We ran r²SCAN+rVV10 on the etch step (*CH2)SiF2(CH3) + HF(g) → *CH3 + SiF3(CH3)(g) (HF breaking the last Si-C back bond) on single-silanol-terminated (101) surface of α-cristobalite SiO$_{2}$ with a hydroxyl density of 4.9 nm⁻² (lateral cell size: 1.63 nm²) and found that its length of the new C-H bond in the product is 1.09 Å.